{"compound": "Li3Sb", "space_group": "No. 123", "method": "PET-MAD-S 1.6 (machine-learned potential)", "minimum optical phonon frequency ω_min at the Γ point (imaginary modes negative) [1/cm]": 204.8}